rhombohedral CaCd7Al4As4S8 (R3m) / r2SCAN+rVV10 / atomization energy per atom: 3.47 eV/atom
monoclinic Mg2Sc2Te5 (Cm) / r2SCAN+rVV10 / atomization energy per atom: 3.96 eV/atom
monoclinic CoP2 (P2_1/c) / r²SCAN / atomization energy per atom: 4.34 eV/atom
trigonal InGe2 (P-3m1) / r²SCAN / atomization energy per atom: 3.37 eV/atom / DOS at EF: 0.17 per eV per atom